{"formula": "gaseous InCl(OtBu)⁻", "case": "singlet, anion of: (tert-butoxo)chloroindium", "xc": "ωB97X-D3(BJ)", "indium–chlorine distance [Å]": 2.597, "indium–oxygen distance [Å]": 2.098, "angle subtended at In by Cl and O [°]": 100}
{"formula": "gaseous InCl2(StBu)⁻", "case": "doublet, anion of: (tert-butanethiolato)dichloroindium", "xc": "ωB97X-D3(BJ)", "distance from central In to ligand Cl [Å]": 2.445, "indium–sulfur distance [Å]": 2.468, "Cl–In–Cl angle [°]": 103, "angle subtended at In by Cl and S [°]": 110}
{"formula": "gaseous InCl(NH2)2⁺", "case": "doublet, cation of: diamidochloroindium", "xc": "ωB97X-D3(BJ)", "indium–chlorine distance [Å]": 2.238, "shortest distance from the central indium atom to a ligand nitrogen atom [Å]": 1.952, "longest In–N distance from the central atom to a ligand [Å]": 2.272, "narrowest Cl–In–N angle [°]": 99, "θ_max(Cl–In–N) [°]": 154, "N–In–N angle [°]": 106}
{"formula": "homogeneous gas-phase ligand metathesis InCl3 + SiH3N(CH3)2 → In(N(CH3)2)Cl2 + SiH3Cl", "xc": "ωB97X-D3(BJ)", "R_In–Cl (reacting bond in reactant 1) [Å]": 2.28, "Mayer bond index for the In-Cl bond that reacts in the first reactant": 1.06, "In Hirshfeld charge (first reactant) [e]": 0.67, "length of the reacting Si–N bond in the second reactant [Å]": 1.72, "second-reactant Mayer bond order for the Si–N bond that undergoes reaction": 1.11, "charge on the silicon centre in the second reactant by Hirshfeld partitioning [e]": 0.34}
{"formula": "encounter complex in the gas-phase silyl-transfer reaction between InCl3 and SiH2Cl2 yielding In(SiHCl2)Cl2 and HCl", "case": "multiplicity: singlet", "xc": "ωB97X-D3(BJ)", "indium–chlorine distance for the bond that the reaction cleaves [Å]": 2.32, "Mayer bond order for the indium–chlorine bond that undergoes cleavage in the reaction": 0.94, "hydrogen–silicon distance for the bond that the reaction cleaves [Å]": 1.47, "Mayer bond order for the hydrogen–silicon bond that undergoes cleavage in the reaction": 0.94, "d(In–Si) for the bond formed by the reaction [Å]": 3.60, "Mayer bond order of the In–Si bond formed in the reaction": 0.00}
{"formula": "gaseous InCl2Br⁻", "case": "doublet, anion of: bromodichloroindium", "xc": "ωB97X-D3(BJ)", "distance from central In to ligand Cl [Å]": 2.429, "indium–bromine distance [Å]": 2.570, "narrowest Br–In–Cl angle [°]": 107, "θ_max(Br–In–Cl) [°]": 108, "Cl–In–Cl angle [°]": 107}
{"formula": "gas-phase reaction between InCl3 and SiCl2 yielding the insertion product In(SiCl3)Cl2", "xc": "ωB97X-D3(BJ)", "R_In–Cl (reacting bond in reactant 1) [Å]": 2.28, "Mayer bond index for the In-Cl bond that reacts in the first reactant": 1.06, "In Hirshfeld charge (first reactant) [e]": 0.67}
{"formula": "gaseous InCl2(Me-amd)⁺", "case": "doublet, cation of: dichloro(N,N'-dimethylacetamidinato)indium", "xc": "ωB97X-D3(BJ)", "distance from central In to ligand Cl [Å]": 2.265, "distance from central In to ligand N [Å]": 2.278, "Cl–In–Cl angle [°]": 136, "angle subtended at In by Cl and N [°]": 109, "N–In–N angle [°]": 57}
{"formula": "gaseous InCl2(NMe2)⁺", "case": "doublet, cation of: dichloro(dimethylamido)indium", "xc": "ωB97X-D3(BJ)", "distance from central In to ligand Cl [Å]": 2.245, "indium–nitrogen distance [Å]": 2.178, "Cl–In–Cl angle [°]": 144, "angle subtended at In by Cl and N [°]": 108}
{"formula": "gaseous InCl3(NH2Me)", "xc": "PBE0-D3(BJ)", "In-Cl bond distance, center to ligand [Å]": 2.330, "In-N bond distance, center to ligand [Å]": 2.272, "IAO charge on the central In [e]": 0.97, "Bader partial charge on the In centre [e]": 1.66}
{"formula": "gas-phase reaction between InCl3 and SiH2 yielding the insertion product In(SiH2Cl)Cl2", "xc": "ωB97X-D3(BJ)", "R_In–Cl (reacting bond in reactant 1) [Å]": 2.28, "Mayer bond index for the In-Cl bond that reacts in the first reactant": 1.06, "In Hirshfeld charge (first reactant) [e]": 0.67}
{"formula": "gaseous InCl(NMe2)2⁻", "case": "doublet, anion of: chlorobis(dimethylamido)indium", "xc": "ωB97X-D3(BJ)", "indium–chlorine distance [Å]": 2.487, "shortest distance from the central indium atom to a ligand nitrogen atom [Å]": 2.107, "longest In–N distance from the central atom to a ligand [Å]": 2.116, "narrowest Cl–In–N angle [°]": 102, "θ_max(Cl–In–N) [°]": 108, "N–In–N angle [°]": 102}
{"formula": "the gas-phase ligand exchange In(CH3)3 + BCl3 → In(CH3)2Cl + BCl2CH3", "xc": "ωB97X-D3(BJ)", "r_In–Cl (new bond in product 1) [Å]": 2.36, "first-product Mayer bond order for the newly created In–Cl bond": 0.92, "Hirshfeld partial charge on the In atom of the first product [e]": 0.62, "B-C bond length in the second product (bond formed by the reaction) [Å]": 1.56, "Mayer bond index for the B-C bond formed in the second product": 1.21, "q_Hirshfeld(B) in product 2 [e]": 0.18}
{"formula": "gaseous InCl2(PH3)⁺", "case": "singlet, cation of: dichloro(phosphine)indium", "xc": "ωB97X-D3(BJ)", "distance from central In to ligand Cl [Å]": 2.247, "indium–phosphorus distance [Å]": 2.586, "Cl–In–Cl angle [°]": 141, "narrowest Cl–In–P angle [°]": 108, "θ_max(Cl–In–P) [°]": 110}
{"formula": "gaseous InCl(NMe3)⁻", "case": "doublet, anion of: chloro(trimethylamine)indium", "xc": "ωB97X-D3(BJ)", "indium–chlorine distance [Å]": 2.622, "indium–nitrogen distance [Å]": 2.790, "angle subtended at In by Cl and N [°]": 81}
{"formula": "the product complex of the gas-phase ligand exchange InCl3 + AlH3 → InHCl2 + AlH2Cl", "case": "singlet", "xc": "ωB97X-D3(BJ)", "indium–chlorine distance for the bond that the reaction cleaves [Å]": 4.14, "Mayer bond order for the indium–chlorine bond that undergoes cleavage in the reaction": 0.00, "aluminum–hydrogen distance for the bond that the reaction cleaves [Å]": 4.06, "Mayer bond order for the aluminum–hydrogen bond that undergoes cleavage in the reaction": 0.00, "d(In–H) for the bond formed by the reaction [Å]": 1.69, "Mayer bond order of the In–H bond formed in the reaction": 0.96}
{"formula": "gaseous InCl2(dmp)", "case": "name: dichloro(3-dimethylaminopropyl)indium", "xc": "ωB97X-D3(BJ)", "distance from central In to ligand Cl [Å]": 2.347, "distance from central In to ligand C [Å]": 2.141, "indium–nitrogen distance [Å]": 2.314, "narrowest C–In–Cl angle [°]": 121, "θ_max(C–In–Cl) [°]": 125, "angle subtended at In by C and N [°]": 85}
{"formula": "gaseous InCl2⁻", "case": "singlet, anion of: indium dichloride", "xc": "ωB97X-D3(BJ)", "distance from central In to ligand Cl [Å]": 2.535, "Cl–In–Cl angle [°]": 98}
{"formula": "gaseous InCl(NMe2)2⁺", "case": "doublet, cation of: chlorobis(dimethylamido)indium", "xc": "ωB97X-D3(BJ)", "indium–chlorine distance [Å]": 2.260, "shortest distance from the central indium atom to a ligand nitrogen atom [Å]": 1.951, "longest In–N distance from the central atom to a ligand [Å]": 2.196, "narrowest Cl–In–N angle [°]": 102, "θ_max(Cl–In–N) [°]": 144, "N–In–N angle [°]": 114}
{"formula": "gaseous InCl2(OEt)⁻", "case": "doublet, anion of: dichloro(ethoxo)indium", "xc": "ωB97X-D3(BJ)", "distance from central In to ligand Cl [Å]": 2.444, "indium–oxygen distance [Å]": 2.051, "Cl–In–Cl angle [°]": 106, "narrowest Cl–In–O angle [°]": 105, "θ_max(Cl–In–O) [°]": 108}
{"formula": "gaseous InClI⁻", "case": "singlet, anion of: chloroiodoindium", "xc": "ωB97X-D3(BJ)", "indium–chlorine distance [Å]": 2.523, "indium–iodine distance [Å]": 2.872, "angle subtended at In by Cl and I [°]": 98}
{"formula": "gaseous [InCl2(OMe)]2", "xc": "PBE0-D3(BJ)", "In-Cl bond distance, center to ligand [Å]": 2.307, "In-O bond distance, center to ligand [Å]": 2.115, "IAO charge on the central In [e]": 1.12, "Bader partial charge on the In centre [e]": 1.77, "separation of the two central atoms [Å]": 3.269}